DFT results

Pd6 Si1 (P4/mmm, tetragonal), at a pressure of 4 GPa by DFT-LDA -> cell volume per atom 14 Å3/atom
Cd5HgS5Se (Cm) by PET-OMat-S+D3(BJ) (machine-learned potential) -> cell volume per atom 26 Å3/atom